First-principles data

* TaWMo4P6 (P1, No. 1), neutral Mo vacancy (site 2 of 4), 36-atom host supercell, chemical potentials taken from the elemental phases: DFT (PBEsol) defect formation enthalpy ΔHf 2.25 eV
* Ti2Pt2GaSb (I-42d), (110) surface, 6.4 Å film: HSE06 hybrid DFT work function φ 4.22 eV
* BaH4O2I2 (C2/c, No. 15), I-site Te, 1 in every 8 substituted: r2SCAN meta-GGA total spin magnetic moment of the cell 1 Bohr magnetons, largest atomic spin magnetic moment 0.430 Bohr magnetons
* Y6AsS5 (C2/m, No. 12): HSE06 hybrid DFT computed electronic band gap 0.00 eV
* KNa2P (Pmmn, No. 59): DFT (PBEsol) compression modulus 17 GPa
* Mg2Ti3AlS8 (R-3m), neutral Al-on-Ti antisite, 28-atom cell, from the pure elements: OFR2 (remark: doubtful: it includes the strain energy of another functional's geometry) defect formation enthalpy ΔHf 0.79 eV
* SrCuIn3 (I4mm, No. 107), Sr-site Ba, 1 in every 5 substituted: r2SCAN meta-GGA electronic density of states near the Fermi level (within about 0.4 eV) 0.381 states/eV per atom
* Magnéli phase Ti6O11 (P-1, No. 2): HSE06 hybrid DFT (remark: doubtful: it includes the strain energy of another functional's geometry) formation energy from the elements -3.16 eV/atom [lab value: formation enthalpy -5248.1 kJ/mol, or -3.1996 eV/atom (298 K)]
* K2CdCl4 (C2/m, No. 12), (100)-oriented surface, 5.7 Å thin film: DFT-LDA E_vac − E_CBM 2.56 eV
* CaZn2Al2 (P4/nmm, No. 129), (110)-oriented surface, 4.1 Å thin film: HSE06 hybrid DFT electronic density of states near the Fermi level (within about 0.2 eV) 0.389 states/eV per atom
* Ni4AuSn (C2/m): r2SCAN meta-GGA cell parameter a 8.322 angstrom, b 3.602 angstrom, c lattice constant 5.528 angstrom, theoretical density 11.63 g cm⁻³, ⟨dNN⟩ 2.577 angstrom, mean separation ⟨d⟩ between gold and its 12 closest neighbors 2.654 angstrom
* TiTa2Sb (P42/mmc), Hf substituting for Ti, 1 in 8: MS-PBEl (remark: doubtful: it includes the strain energy of another functional's geometry) substitutional energy 0.19 eV
* In2Ga2P3As (Pm, No. 6), In-site Ge (site 1 of 4), 1 in every 8 substituted: r2SCAN meta-GGA cell parameter a 7.054 angstrom, b 4.027 angstrom, c lattice constant 13.39 angstrom, avg. dopant–NN distance (4 neighbors) 2.443 angstrom, volumetric strain based on volume per atom -0.698 %
* Rh7Pt5 (C2/m): HSE06 hybrid DFT formation energy from the elements -0.02 eV/atom
* Pd5Te2 (C2/m, No. 12), (001)-oriented surface, 11.8 Å thin film: DFT (PBEsol) (remark: doubtful: a label or description may not fit the structure that was computed) work function φ 4.60 eV
* PtGeTe (P2_13, No. 198), neutral Ge interstitial, 24-atom supercell: r2SCAN meta-GGA maximum host-atom displacement Δr_max 1.760 angstrom
* CsHfTe2 (R3m, No. 160): HSE06 hybrid DFT computed electronic band gap 0.00 eV
* BaNiCu2 (R-3m, No. 166): DFT (PBEsol) formation energy from the elements 0.01 eV/atom
* rutile GeO2 (P42/mnm), Rh substituting for Ge, 1 in 16: SevenNet-0 (machine-learned potential) substitutional energy 3.55 eV
* RaCuB2O5 (C2, No. 5): rev-vdW-DF2+U largest atomic spin magnetic moment 0.688 Bohr magnetons
* Zr4Ti4Zn4GaSi3 (I222): PET-MAD-S 1.6 (machine-learned potential) average volume per atom 16.5 Å³/atom
* Ta5Mn4Rh (P4/mmm, No. 123), (101)-oriented surface, 11.8 Å thin film: MACE-MPA-0 (machine-learned potential) surface formation energy 2.72 J/m²
* HfMo2O8 (P-3m1): HSE06 hybrid DFT effective mass of electrons 0.87 mₑ
* RuGaF6 (R-3, No. 148), neutral Li interstitial defect, 32-atom supercell: r2SCAN meta-GGA maximum host-atom displacement Δr_max 0.108 angstrom